Ca4FeNi2C5 (C2/m) by r2SCAN meta-GGA → V/N 15.9 Å^3/atom
Pu2O5 (C2/c) by r2SCAN+U → V/N 16.1 Å^3/atom
La₃CoAg (Pnma) by r2SCAN meta-GGA → calculated band gap 0.00 eV
PdCuSn₂ (P2₁/m) by r2SCAN meta-GGA → 4d orbital population per Pd atom (occupied states) 9.3, Pd 4d-band center vs. EF (occupied states) -3.63 eV, 3d orbital population per Cu atom (occupied states) 9.7, Cu 3d-band center vs. EF (occupied states) -3.20 eV, 5s orbital population per Sn atom (occupied states) 1.6, Sn 5s-band center vs. EF (occupied states) -7.08 eV
Ba₃B₆O₁₁(OH)₂ (Pc) by r2SCAN shifted to the HSE06 gap → long-wavelength limit of the optical refractive index n∞ 1.66, electronic contribution to the dielectric constant 2.76, RI at 589 nm 1.67, Δn (long-wavelength limit) 0.012, refractive-index anisotropy at 589 nm 0.012, Abbe number 73
Na₂BaS₂ (P3̄m1) by r2SCAN+rVV10 → average electron effective mass 0.68 m0
Ag2Au9Sn (P4/mmm) by r2SCAN meta-GGA → σ_abs/V for a small spherical nanoparticle in water at λ = 400–700 nm 25 μm²/μm³, σ_abs/V for a small spherical nanoparticle in water at λ = 700–1350 nm 2.1 μm²/μm³
MoCr10C3 (Fm-3m) by r2SCAN meta-GGA → maximum spin moment within an atomic sphere 2.14 μ_B